r2SCAN gives an O atom (neighbours Ga at 1.82 Å (which has 3 O), In at 2.13 Å (5 O), In at 2.19 Å (6 O); 2.79 Å from the defect) at an O vacancy (charge +1; the missing O was bonded to 1 In and 2 Ga; nearest metals Ga at 1.8 Å, Ga at 2.0 Å, In at 2.5 Å, In at 3.2 Å and Ga at 3.7 Å) in amorphous InGaZnO4 (cooled at 3 K/ps) (remark: not checked against measurements; a learned potential made the glass; this form is never the stable one in HSE06) a contact hyperfine parameter for O-17 of -24.9 MHz, a ¹⁷O HFC tensor principal value of least magnitude of -8.0 MHz, a ¹⁷O hyperfine coupling A$_{yy}$ (intermediate-magnitude principal value) of -8.5 MHz and a principal ¹⁷O hyperfine coupling constant of largest magnitude of -58.1 MHz.